* intermetallic IrCoNi4Al6 (I4mm), neutral Co on the Ni site (Co_{Ni}) (site 1 of 4), simulation box of 24 atoms: HSE06 density of states within about 0.4 eV of the Fermi energy 0.236 states/eV per atom, DOS spin polarization near EF 6.38 %, net spin magnetic moment per cell 5.58 μ_B, largest local magnetic moment (spin contribution) 1.371 μ_B
* coesite (silica), Si-site Se (Se_{Si}) (site 2 of 2), substituted fraction x = 1/8: r²SCAN+rVV10 (remark: doubtful: it includes the strain energy of another functional's geometry) substitutional energy 9.0 eV